crystal, symmetry, functional, remark, energy of mixing from CaB2C2 and PbB2C2 in the I4/mcm structure [meV/atom]
CaPbB4C4, I422, SevenNet-0 (machine-learned potential), doubtful: the cell and its end members may not have kept one structure, 15.24